Calculated properties

We ran TASK on O-site C with added H close to the a-Al₂O₃/a-InGaZn₄O₇ interface (a-InGaZn₄O₇ side of interface 1, d = 6.6 Å) (remark: one site in one model; a metastable level in HSE06; the glass itself may hold the carrier; the passivant doesn't stay bonded at the defect; includes a wider rearrangement of the stack; the same calculation in HSE06 missed its lab check) and found that its E_t − E_v (+3/+2), a-InGaZn₄O₇ is 1.85 eV, its E_t − E_v (+2/+1), a-InGaZn₄O₇ is 1.54 eV and its E_t − E_v (0/-1), a-InGaZn₄O₇ is 0.87 eV. We ran HISS on O_i point defect near the interface of a-HfO₂ on a-InGaZn₄O₇ (1.6 Å into a-HfO₂ from interface 2, q = +2: 1 O neighbours, q = -2: 1 Hf + 1 In + 2 Zn neighbours) (remark: one site in one model; a metastable level in HSE06; the defect moves or rebonds away from this site; its depth differs with its charge; the same calculation in HSE06 missed its lab check) and found that its E_t − E_v (+1/-2), a-InGaZn₄O₇ is 2.39 eV and its E_t − E_v (0/-1), a-InGaZn₄O₇ is 2.36 eV.